Calculated properties

Within r²SCAN molecular dynamics, a struck Hf lattice atom in hafnium oxide (baddeleyite, monoclinic angle β = 99°, a < b < c, 7 O nearest neighbours, 192-atom box at 0 K, PKA kicked along [-0.6 -0.44 1], 25° off the direction to a bonded neighbour, path passing 0.9 Å from the O atom 2.0 Å in front) is found to have a greatest kinetic energy of any other atom (after a recoil of 11.9 eV) of 1.9 eV, a greatest kinetic energy of any other atom (after a recoil of 14.3 eV) of 2.3 eV, a greatest kinetic energy of any other atom (after a recoil of 15.7 eV) of 2.6 eV, a greatest kinetic energy of any other atom (after a recoil of 20.6 eV) of 3.7 eV, a greatest kinetic energy of any other atom (after a recoil of 24.8 eV) of 4.7 eV and a greatest kinetic energy of any other atom (after a recoil of 29.7 eV) of 6.0 eV. A struck Ga lattice atom in GaInAs$_2$ (CuAu-ordered zinc-blende lattice, recoiling atom coordinated by 4 As, 144-atom supercell at 0 K, launched roughly 3° away from [111] (5° from the nearest bonded neighbour), 0.2 Å impact parameter on the As atom 2.5 Å ahead) was studied in r²SCAN molecular dynamics, where its greatest kinetic energy of any other atom (after a recoil of 6.91 eV) equals 4.7 eV, its greatest kinetic energy of any other atom (after a recoil of 8.29 eV) equals 5.9 eV, its greatest kinetic energy of any other atom (after a recoil of 9.95 eV) equals 7.2 eV, its greatest kinetic energy of any other atom (after a recoil of 11.9 eV) equals 8.9 eV, its greatest kinetic energy of any other atom (after a recoil of 13.1 eV) equals 9.9 eV and its greatest kinetic energy of any other atom (after a recoil of 14.3 eV) equals 11.0 eV. Within r²SCAN molecular dynamics, a struck Al lattice atom in aluminum antimonide (No. 216) (struck atom bonded to 4 Sb, 144 atoms per cell, 0 K, momentum transfer along [-1 0.15 0.55], 46° off the direction to a bonded atom, Sb lying 5.0 Å downrange at a lateral offset of 1.2 Å) is found to have a greatest kinetic energy of any other atom (after a recoil of 6.91 eV) of 1.8 eV, a greatest kinetic energy of any other atom (after a recoil of 8.29 eV) of 1.5 eV, a greatest kinetic energy of any other atom (after a recoil of 9.95 eV) of 1.6 eV, a greatest kinetic energy of any other atom (after a recoil of 11.9 eV) of 1.5 eV, a greatest kinetic energy of any other atom (after a recoil of 14.3 eV) of 1.9 eV and a greatest kinetic energy of any other atom (after a recoil of 17.2 eV) of 3.1 eV. A recoiling S atom in WS2 (2H polytype, bonded to 3 W, 150-atom cell at 0 K, at r2SCAN+rVV10's lattice, kicked along [-1 0.24 0.76 0.03], 38° from pointing at a bonded neighbour, on a line that passes 0.9 Å from the S atom 3.0 Å ahead) was studied in r²SCAN molecular dynamics, where its greatest kinetic energy of any other atom (after a recoil of 20.6 eV) equals 2.7 eV. Within r²SCAN molecular dynamics, a struck In lattice atom in indium phosphide (No. 216) (struck atom bonded to 4 P, 144 atoms per cell, 0 K, momentum transfer along [-1 -0.72 0.65], 11° off the direction to a bonded atom, P lying 2.5 Å downrange at a lateral offset of 0.5 Å) is found to have a greatest kinetic energy of any other atom (after a recoil of 6.91 eV) of 2.9 eV, a greatest kinetic energy of any other atom (after a recoil of 8.29 eV) of 3.6 eV, a greatest kinetic energy of any other atom (after a recoil of 9.95 eV) of 4.4 eV, a greatest kinetic energy of any other atom (after a recoil of 11.9 eV) of 5.4 eV, a greatest kinetic energy of any other atom (after a recoil of 14.3 eV) of 6.7 eV and a greatest kinetic energy of any other atom (after a recoil of 15.7 eV) of 7.4 eV. Within r²SCAN molecular dynamics, a struck N lattice atom in boron nitride (No. 216) (184-atom simulation box at 0 K, 4 bonded B neighbours, impulse along [-0.08 -1 -0.75] at 33° to the direction towards one of them, N atom 2.5 Å forward along the recoil axis and 0.4 Å off it) is found to have a greatest kinetic energy of any other atom (after a recoil of 11.9 eV) of 2.1 eV, a greatest kinetic energy of any other atom (after a recoil of 17.2 eV) of 3.0 eV, a greatest kinetic energy of any other atom (after a recoil of 20.6 eV) of 3.6 eV, a greatest kinetic energy of any other atom (after a recoil of 24.8 eV) of 4.3 eV, a greatest kinetic energy of any other atom (after a recoil of 29.7 eV) of 5.0 eV and a greatest kinetic energy of any other atom (after a recoil of 32.6 eV) of 5.3 eV. A struck O lattice atom in IGZO (Ga/Zn-ordered layered cell with b shortest and c longest, coordinated by 2 Ga and 2 Zn, 182-atom cell, 0 K, kick direction [0.08 1 0.03], 40° off the closest bond direction, missing the O atom 3.2 Å downrange by 0.6 Å) was studied in r²SCAN molecular dynamics, where its greatest kinetic energy of any other atom (after a recoil of 11.9 eV) equals 1.3 eV and its greatest kinetic energy of any other atom (after a recoil of 14.3 eV) equals 1.6 eV. Within r²SCAN molecular dynamics, a struck Te lattice atom in antimony telluride (tetradymite structure, PKA bonded to 6 Sb, 140-atom supercell at 0 K, r2SCAN+rVV10 lattice constants, recoil direction [0.07 -1 0.93 0.13], 47° off the nearest bond direction, impact parameter 1.9 Å to the Te atom 4.0 Å ahead) is found to have a greatest kinetic energy of any other atom (after a recoil of 6.91 eV) of 0.6 eV, a greatest kinetic energy of any other atom (after a recoil of 8.29 eV) of 0.7 eV, a greatest kinetic energy of any other atom (after a recoil of 9.95 eV) of 0.8 eV, a greatest kinetic energy of any other atom (after a recoil of 11.9 eV) of 1.1 eV, a greatest kinetic energy of any other atom (after a recoil of 13.1 eV) of 1.8 eV and a greatest kinetic energy of any other atom (after a recoil of 14.3 eV) of 2.7 eV. A recoiling Mg atom in MgO (Fm-3m) (bonded to 6 O, 184-atom cell at 0 K, kicked along [-1 0.09 0.76], 37° from pointing at a bonded neighbour, on a line that passes 0.5 Å from the Mg atom 2.9 Å ahead) was studied in r²SCAN molecular dynamics, where its greatest kinetic energy of any other atom (after a recoil of 42.8 eV) equals 20.5 eV, its greatest kinetic energy of any other atom (after a recoil of 51.4 eV) equals 27.1 eV, its greatest kinetic energy of any other atom (after a recoil of 61.6 eV) equals 35.3 eV, its greatest kinetic energy of any other atom (after a recoil of 67.5 eV) equals 39.8 eV and its greatest kinetic energy of any other atom (after a recoil of 74 eV) equals 44.9 eV. Within r²SCAN molecular dynamics, a struck Ga lattice atom in gallium phosphide (No. 216) (144-atom simulation box at 0 K, 4 bonded P neighbours, impulse along [1 1 0.17] at 28° to the direction towards one of them, Ga atom 3.8 Å forward along the recoil axis and 0.5 Å off it) is found to have a greatest kinetic energy of any other atom (after a recoil of 20.6 eV) of 6.5 eV, a greatest kinetic energy of any other atom (after a recoil of 24.8 eV) of 7.7 eV, a greatest kinetic energy of any other atom (after a recoil of 29.7 eV) of 9.0 eV, a greatest kinetic energy of any other atom (after a recoil of 32.6 eV) of 9.7 eV and a greatest kinetic energy of any other atom (after a recoil of 35.7 eV) of 10.4 eV.